Calculated properties

tetragonal Rb2TeBr4I2 (I4/m) was studied in HSE06 hybrid DFT (remark: without LO-TO splitting), where its maximum zone-center phonon frequency (no LO-TO splitting) equals 180 1/cm.